Within rev-vdW-DF2, cyclo[CH₂CH₂CH₂CHCH] on the Si termination of IrSi(011) (axis setting b < a < c) (remark: this method missed its lab check on binding energies) is found to have an adsorption free energy in the harmonic approximation at 200 °C and 10 Pa of 0.17 eV, an adsorption free energy in the harmonic approximation at 300 °C and 10 Pa of 0.46 eV and an adsorption free energy in the harmonic approximation at 400 °C and 10 Pa of 0.74 eV.
Within HSE06 on r²SCAN+rVV10 geometries, Li-B codoped zincblende ZnO with 16.7% and 16.7% of the cations replaced, respectively (σ = 0, single SQS configuration, Zn₃₂Li₈B₈O₄₈) (remark: not checked against measurements) is found to have a valence band offset relative to the wurtzite phase (anion-aligned) of -0.17 eV and a lowest unoccupied level relative to that of the wurtzite phase, aligned at the anions of -0.07 eV.
Feᵢ in quartz (SiO₂) (P3₂21) (spin state with total moment 4 μB for defect charge 0 and 3 μB for defect charge -1) was studied in DD-r²SCAN (remark: one vibration describes it poorly; such values missed their lab check), where its Huang–Rhys factor S for relaxation in charge state 0 from the geometry of charge state -1 equals 48, its ħΩ (charge 0, 0/-1 configuration coordinate) equals 24 meV, its Huang–Rhys factor S for relaxation in charge state -1 from the geometry of charge state 0 equals 34, its ħΩ (charge -1, 0/-1 configuration coordinate) equals 26 meV and its PL band width W(0 K) for hole capture by the -1 state equals 0.52 eV.
The nearest metal to an H on metal at an O vacancy holding one H (charge -1; with two electrons trapped on metals) in amorphous In-Ga-O with In:Ga = 1:5 was studied in LAK ΔSCF on r²SCAN geometries (remark: not checked against measurements; a learned potential made the glass; some sites include a lasting rearrangement of the glass; most sites are probably less stable than at charge +1), where its Ga 2p XPS BE shift variability between sites where the probed atom is Ga (1 SD, n = 6) equals 0.19 eV.